[r²SCAN] PaAlO4 [I41/amd, #141]: ρ_calc = 6.95 g/cm³, decomposition energy (negative if stable) = 17 meV atom⁻¹, cohesive energy = 7.16 eV/atom
[GGA-PBE] Sr3Sc4O9 [R3]: ρ_calc = 4.36 g/cm³, decomposition energy (negative if stable) = 28 meV atom⁻¹, cohesive energy = 6.32 eV/atom
[r2SCAN+U] Cr2Ni5O8 [Immm, #71]: ρ_calc = 6.06 g/cm³, decomposition energy (negative if stable) = 56 meV atom⁻¹
[r2SCAN+U] TaMnO3F [P21, #4]: ρ_calc = 6.85 g/cm³, decomposition energy (negative if stable) = 22 meV atom⁻¹